First-principles data

When an ordered monolayer of the phosphonic acid C10H6F17O3P (R-PO(OH)2 → RPO3* + H2, R = 1H,1H,2H,2H-perfluorodecyl) on pristine (110) facet of Ta (packing density 2.61 molecules/nm², 1 per supercell) is calculated with rev-vdW-DF2, the number of gauche bonds in the tails is 0 per cell, the mean number of bonds to the surface is 5 per molecule and the mean bond length from the molecule's O to the surface's Ta is 2.25 Å. When an ordered monolayer of the silanetriol C12H28O3Si (O-H* + R-Si(OH)3 → O-Si(OH)2R* + H2O, R = dodecyl) on Si(111), with one OH on each top Si atom (packing density 3.13 molecules/nm², 2 per supercell) is calculated with rev-vdW-DF2 (remark: the silanes aren't cross-linked), the number of gauche bonds in the tails is 0 per cell, the mean number of bonds to the surface is 1 per molecule and the mean bond length from the molecule's Si to the surface's O is 1.67 Å. We ran rev-vdW-DF2 on an ordered monolayer of the carboxylic acid C12H24O2 (R-COOH → RCOO* + H*, R = undecyl, H* on a surface anion) on bare rutile SnO2(110) (2.33 molecules per nm², 1 per cell) (remark: sensitive to the slab's thickness) and found that its number of gauche bonds in the tails is 0 per cell, its mean number of bonds to the surface is 2 per molecule and its mean bond length from the molecule's O to the surface's Sn is 2.17 Å.